Within r2SCAN+rVV10, a film of orthorhombic KCuO<sub>2</sub>(010) on hexagonal WSe<sub>2</sub>(0001) is found to have an ideal work of separation (W<sub>sep</sub>) of 0.187 J/m^2, a d<sub>min</sub> (film–substrate) of 3.27 Å and an interfacial dipole shift of -0.837 eV. Pnma Sb2S3(100) on P42/mbc PdSe(001) was studied in r2SCAN+rVV10 with HSE06 band edges, where its hole barrier from Sb<sub>2</sub>S<sub>3</sub> into PdSe equals -0.597 eV and its electron barrier from PdSe into Sb<sub>2</sub>S<sub>3</sub> equals 0.280 eV. Within derived from HSE06 and from an estimate of the branch point (r2SCAN), tetragonal TlInSe2 in I4/mcm is found to have a shifted branch point energy E<sub>BP</sub> measured from the valence band edge of 0.652 eV. The (01-12) surface of BaMgO2 in P3121 was studied in r2SCAN, where its depth of the valence band maximum below the vacuum level in semilocal DFT equals 5.20 eV and its electron affinity (semilocal DFT) equals 1.42 eV. Within r2SCAN, the Zr<sub>x</sub>Si<sub>1−x</sub>O<sub>2</sub> (x = 0.6)–4H-SiC interface (remark: a learned potential made the glass) is found to have an insulator density of 3.83 g/cm3 and an optical permittivity of the dielectric of 3.32. Within r2SCAN, Sc<sub>10</sub>Pb<sub>4</sub>N<sub>3</sub> in I4/mmm is found to have a G of 57 GPa and a modulus of elasticity in tension of 144 GPa. Within r2SCAN+rVV10, a film of hexagonal HfB<sub>2</sub>(0001) on hexagonal AlN(0001)A is found to have a d<sub>min</sub> (film–substrate) of 2.06 Å and an interfacial dipole shift of -0.408 eV. HgI<sub>2</sub>/MoSi<sub>2</sub>N<sub>4</sub> bilayer was studied in r2SCAN+rVV10, where its areal binding energy equals 12.2 meV Å⁻², its interface spacing equals 3.49 Å and its dipole-induced potential step at the interface equals 0.0840 eV. the pyrite-type PtAs<sub>2</sub>(100)/hexagonal AgCoO<sub>2</sub>(10-10) heterojunction was studied in r2SCAN+rVV10 with HSE06 band edges, where its hole barrier from PtAs<sub>2</sub> into AgCoO<sub>2</sub> equals 1.12 eV and its electron barrier from AgCoO<sub>2</sub> into PtAs<sub>2</sub> equals -0.958 eV. Within r2SCAN+rVV10 with HSE06 band edges, the monoclinic Ga<sub>2</sub>O<sub>3</sub>(100)/orthorhombic AlInN<sub>2</sub>(010) [wurtzite (10-10)] heterojunction is found to have a hole barrier from Ga<sub>2</sub>O<sub>3</sub> into AlInN<sub>2</sub> of -1.76 eV and an electron barrier from AlInN<sub>2</sub> into Ga<sub>2</sub>O<sub>3</sub> of -0.105 eV. Within r2SCAN+rVV10, Fddd TiSi2(010) on P-3m1 SrMg2As2(10-11) is found to have a d<sub>min</sub> (film–substrate) of 2.50 Å and an interfacial dipole shift of 1.76 eV. Fmmm Rb2P3(111) on P-3m1 La2O2Se(01-11) was studied in r2SCAN+rVV10 with HSE06 band edges, where its hole barrier from Rb<sub>2</sub>P<sub>3</sub> into La<sub>2</sub>O<sub>2</sub>Se equals 1.40 eV and its electron barrier from La<sub>2</sub>O<sub>2</sub>Se into Rb<sub>2</sub>P<sub>3</sub> equals -0.509 eV.